Compound; Case; Functional; Remark; Segregation energy from the ninth atomic layer to the second atomic layer (negative if favourable) [eV]; Segregation energy from the ninth atomic layer to the third atomic layer (between the dimer rows) (negative if favourable) [eV]; Segregation energy from the ninth atomic layer to the fourth atomic layer (under a dimer row) (negative if favourable) [eV]; Segregation energy from the ninth atomic layer to the sixth atomic layer (negative if favourable) [eV]
clean Si(001)-2x1, Sb top layer; neutral Te atom on Si's site, 2.36 nm² cell; HSE06-D3(BJ)//r2SCAN+rVV10; "r2SCAN+rVV10 missed its lab check; its electronic state is in doubt"; -0.81; 0.00; 0.16; -0.04